First-principles data

Q: What does DFT-r2SCAN give for Li2AgBi (Fm-3m)?
A: The formation energy from the elements is -0.36 eV per atom.

Q: What does MACE-MPA-0+D3(BJ) (machine-learned potential) give for CsScHf₂O₆ (Amm2, orthorhombic)?
A: The formation energy from the elements is -3.27 eV per atom.